Relaxed structures from a DFT study of P on Si's site next to interstitial H in ZrSiO4 (I41/amd)

They can include metastable forms, forms that only their symmetry keeps from distorting, and reference structures, such as a clean host or a free molecule. Many lattices were held, and may come from another functional. Learned potentials proposed many of the starting structures, and made any amorphous part.

A supercell with the defect (1 H, 120 O, 1 P, 29 Si and 30 Zr atoms, charge -1, net moment 1 μB), relaxed in HSE06:
181
Lattice="-9.9342 3.3114 -8.982 3.3114 9.9342 8.982 9.9342 -3.3114 -8.982" pbc="T T T"
O 0.01 0.438 -16.772
Si 0.002 1.681 -15.739
O -1.214 1.677 -14.646
O 1.217 1.684 -14.647
Zr -3.314 1.651 -14.228
O 3.307 -0.436 -13.798
O -0.001 3.758 -13.142
Zr 0.002 1.659 -12.74
O -4.527 1.655 -12.307
O -2.092 1.652 -12.304
O 2.1 1.653 -12.316
O 2.094 4.959 -11.654
Zr 6.644 -1.655 -11.209
Si -3.312 1.661 -11.227
Si 3.314 1.653 -11.233
Zr 0.004 4.969 -11.234
O 0.004 0.434 -10.814
O -6.61 2.866 -10.814
O 0.001 2.869 -10.817
O 3.3 0.435 -10.157
O 3.305 2.868 -10.156
O 3.314 7.028 -10.167
O -3.3 2.88 -10.15
Si 6.62 1.648 -9.72
Si -0.002 1.653 -9.739
Zr -3.296 4.969 -9.729
Zr 3.313 4.968 -9.735
O 5.357 -1.656 -9.297
O 7.77 -1.647 -9.334
O -5.339 4.955 -9.284
O -1.205 4.967 -9.32
O 1.223 4.965 -9.318
O 5.401 4.962 -9.31
O -1.221 1.649 -8.663
O 1.213 1.652 -8.66
O 5.384 1.652 -8.666
O 7.795 1.573 -8.604
O 1.205 8.265 -8.648
Zr 3.31 8.316 -8.256
Si 6.594 -1.662 -8.237
Zr -3.317 1.67 -8.228
Zr 3.304 1.653 -8.239
Si -6.581 4.971 -8.237
Si 0.008 4.968 -8.24
O 3.287 -0.444 -7.817
O 3.324 3.749 -7.824
O -3.274 3.752 -7.791
O -3.276 6.186 -7.792
O 3.328 6.192 -7.83
O 0.003 3.742 -7.175
O 6.625 3.747 -7.158
O -6.593 6.187 -7.153
O 0.002 6.178 -7.159
O 6.587 -0.456 -7.138
O -6.608 3.758 -7.147
O 6.61 6.185 -7.141
Si 3.331 4.976 -6.759
Zr -0.014 1.638 -6.748
Zr 6.616 1.638 -6.732
Si -3.285 4.97 -6.713
Zr 0.008 8.271 -6.733
O -2.112 1.636 -6.329
O 4.523 1.634 -6.335
O -4.537 1.669 -6.308
O 2.09 1.656 -6.317
O 8.708 1.669 -6.303
O -4.527 8.273 -6.316
O -2.091 8.271 -6.306
O 2.094 8.288 -6.326
O 4.533 8.267 -6.307
O 2.108 4.969 -5.695
O 4.534 4.967 -5.664
O -4.511 4.974 -5.644
O -2.08 4.966 -5.611
O 8.712 4.987 -5.641
Zr 0.033 4.921 -5.251
Si 3.315 1.636 -5.247
Si -3.315 1.664 -5.234
Si 9.934 1.665 -5.239
Zr -6.617 4.97 -5.247
Zr 6.62 4.966 -5.231
Si -3.312 8.274 -5.235
Si 3.305 8.272 -5.245
O -0.078 2.826 -4.896
O -0.001 0.418 -4.835
O 6.62 0.437 -4.817
O 6.612 2.871 -4.819
O -6.62 7.056 -4.821
O 0.054 7.06 -4.814
O 6.626 7.062 -4.815
O -0.01 9.494 -4.826
O 3.318 0.418 -4.174
O -3.302 2.89 -4.165
O 3.365 2.853 -4.178
O 9.935 2.881 -4.157
O -3.31 7.059 -4.151
O 3.267 7.054 -4.162
O -3.316 9.491 -4.157
O 3.315 9.493 -4.168
Si -0.006 1.653 -3.768
Zr 3.294 4.922 -3.765
Si 6.619 1.655 -3.74
Zr -3.296 4.975 -3.715
Zr 9.934 4.976 -3.732
Si -6.62 8.272 -3.744
Si 0.001 8.285 -3.74
Si 6.624 8.28 -3.739
O 1.207 4.576 -3.456
O -5.394 4.971 -3.322
O 5.401 4.968 -3.324
O 7.834 4.96 -3.318
O -1.102 5.097 -3.264
O 1.241 1.647 -2.735
O 5.411 1.648 -2.656
O -1.23 1.678 -2.71
O 7.845 1.66 -2.671
O -5.402 8.266 -2.668
O -1.222 8.28 -2.668
O 5.396 8.269 -2.672
O 7.837 8.286 -2.66
H 0.87 6.36 -2.603
O 1.207 8.371 -2.643
P 0.148 5.226 -2.287
Zr 3.302 8.279 -2.253
Zr 3.304 1.652 -2.235
Si 6.614 4.963 -2.243
Zr -3.312 8.283 -2.237
O 3.241 6.163 -1.853
O 3.349 3.744 -1.828
O 9.931 3.747 -1.823
O -3.305 3.767 -1.844
O -3.305 6.189 -1.805
O 9.921 6.175 -1.829
O -3.317 10.373 -1.824
O 0.194 4.014 -1.272
O 6.622 3.749 -1.161
O 6.614 6.182 -1.169
O -0.024 10.391 -1.154
O -0.347 6.207 -1
Zr 0.024 1.707 -0.79
Si 3.303 4.96 -0.751
Zr 6.613 8.274 -0.753
Si 9.928 4.964 -0.745
Zr -0.034 8.3 -0.713
Si -3.31 11.592 -0.746
O 2.184 1.677 -0.358
O -2.113 8.329 -0.318
O 2.074 8.252 -0.326
O 4.507 8.255 -0.342
O 2.103 5.001 0.346
O 4.53 4.977 0.319
O 8.709 4.967 0.331
O -4.521 11.589 0.336
O -2.095 11.598 0.335
Zr -0.028 4.993 0.739
Si 3.297 8.263 0.745
Zr 6.621 4.963 0.754
Si -3.325 8.285 0.759
O -0.002 2.908 1.156
O 0.007 7.083 1.209
O 6.609 7.054 1.171
O -0.014 9.511 1.179
O 3.312 7.06 1.836
O 9.922 7.054 1.828
O 3.304 9.487 1.811
Zr 3.302 4.968 2.243
Si 6.614 8.273 2.245
Si -0.002 8.302 2.269
Zr -3.32 11.595 2.252
O 1.222 4.98 2.678
O 1.216 8.305 3.339
O 5.4 8.273 3.324
O 7.832 8.268 3.322
Zr 3.311 8.274 3.747
O 3.317 6.178 4.163
O -0.009 10.381 4.826
Zr 6.618 8.277 5.24
O 2.093 8.261 5.654
O 4.526 8.266 5.655
Si 3.308 8.263 6.739
O 3.296 9.448 7.827
